DFT results

Within PET-OMat-S (machine-learned potential), Co₄RuIrSc₂C₂ [I4/mmm] is found to have a cell volume per atom of 12.0 Å³ per atom.

Ni₃PtCuCo₃ [Fmmm] was studied in EAM (force field), where its cell volume per atom equals 11.3 Å³ per atom.